Computed values

LaZnSi [I41md] by PET-MAD-S 1.6 (machine-learned potential) => formation energy -0.72 eV per atom
TaNbO5 [C2] by HSE06 => computed widest gap near the Fermi level 4.287 eV, computed gap between filled and empty levels 4.287 eV
Hf2CrRh [P4/mmm], (110) facet, 9.0 Å thick layer by PBEsol+DMFT => largest lasting moment of a d shell in the paramagnet 3.375 μB, largest instantaneous moment of a d shell 3.647 μB
YScN2 [I41/amd] by r²SCAN-L => computed band gap 0.31 eV
M-YTaO4 [C2/c], Ge substituting for Ta, 1 in 4 by r2SCAN => lattice constant a 7.107 Å, lattice constant b 10.98 Å, lattice constant c 5.064 Å, mean distance from the doped site to its 4 nearest neighbours 1.781 Å, change in volume per atom -0.530 %
Nb3CrAl2C2 [P3m1], Zn on the Al site (15-fold site), 1 of 8 replaced by r²SCAN+SOC => density of states within about 0.4 eV of the Fermi level 0.436 states/eV per atom
MnFe4Ni [Amm2], (010) facet, 8.5 Å thick layer by PET-OMat-S (machine-learned potential) => surface energy 2.40 J/m²
TiPdGe [P63mc], (11-20) facet, 8.4 Å thick layer by r2SCAN => density of states within about 0.2 eV of the Fermi level 0.621 states/eV per atom
indium monophosphide [P42/mnm] by HISS => computed smallest direct gap 1.883 eV; vs observed: InP (zincblende, F-43m): band gap = 1.34 eV (300 K, direct)
VNi5In [P4/mmm], neutral In-on-V antisite, 28-atom cell, from the pure elements by LDA (remark: doubtful: it includes the strain energy of another functional's geometry) => formation energy 0.82 eV
MgHgCdTe3 [P3m1], Li on the Hg site (site 2 of 2), 1 of 6 replaced by r2SCAN (remark: doubtful) => net spin moment of the cell 0.202 μB, largest spin moment on one atom 0.034 μB
BaCuGa3 [I4mm], neutral H at an interstitial site, supercell size: 25 atoms by LDA => density of states within about 0.4 eV of the Fermi level 0.412 states/eV per atom